DFT results

PBE0-D3(BJ)//ωB97X-D3(BJ) predicts that the gas-phase dissociative electron attachment e⁻ + nBuOH → CH3CH2CH2CH2O + H⁻ (parent molecule: 1-butanol) (remark: not checked against measurements) has a thermochemical threshold energy at 0 K of 3.58 eV.
PBE0-D3(BJ)//ωB97X-D3(BJ) predicts that the gas-phase dissociative ionization e⁻ + HfCl2(NMe2)2 → HfCl2(NMe2) + NMe2⁺ + 2 e⁻ (remark: not checked against measurements; a ground state's spin is unsure; the ion is taken intact, though it has a lower isomer) has a thermochemical threshold energy at 0 K of 12.70 eV.